DFT results

Calculations on Ca/Hf co-doped zinc-blende AlN (25% Ca and 25% Hf, as fractions of cation sites) (zero pressure, one Al24Ca12Hf12N48 SQS) with DFT (PBEsol) (remark: not checked against measurements) yield a lattice constant a of 4.716 Å. With DFT-LDA, we obtain for Dy-substituted wurtzite AlN (4.17% cation-site substitution) (zero pressure, one Al46Dy2N48 SQS) (remark: not checked against measurements) a lattice constant a of 3.117 Å and a lattice constant c of 4.973 Å.